{"compound": "orthorhombic Ti5NbNi6", "space_group": "Immm", "method": "r²SCAN+rVV10", "volume per atom [Å³/atom]": 13}
{"compound": "orthorhombic WMo3VC5", "space_group": "Amm2", "system": "under uniaxial strain of +2% in the [001] direction", "method": "GGA-PBEsol", "density of states N(E) averaged over approximately EF ± 0.2 eV [states/eV per atom]": 0.376, "elastic strain energy [meV per atom]": 5.814, "uniaxial normal stress (compression negative) [GPa]": 10.18}
{"compound": "rhombohedral Sc3Y2Al2N7", "space_group": "R3m", "method": "HSE", "volume per atom [Å³/atom]": 11}
{"compound": "orthorhombic NiGe3S4", "space_group": "Pmmm", "method": "GGA-PBEsol", "volume per atom [Å³/atom]": 17}